* RhSi (space group Pnma), I trapped at a vacancy of Rh: r2SCAN+rVV10 on rescaled r2SCAN geometries (remark: not checked against measurements; the lowest interstitial has a host atom off its site, which may take a high barrier to reach; the small cell strains the interstitial, raising its energy) log10 of the vacancy-to-host-atom ratio at which half of the iodine is trapped at 100 °C -38.4, log10 of the vacancy-to-host-atom ratio at which half of the iodine is trapped at 400 °C -21.4, log10 of the vacancy-to-host-atom ratio at which half of the iodine is trapped at 800 °C -13.4
* hydroxylated monoclinic HfO2(-111), with 2.3 terminal OH and 2.3 bridging OH per nm², reaction O-H* + MgCp2 → O-Mg(C5H5)* + CpH (first ligand exchange), calculated in a cell of 1.31 square nanometers: r2SCAN+rVV10 slab HOMO energy vs. vacuum before reaction -7.02 eV, pre-reaction slab LUMO (vs. vacuum) -2.18 eV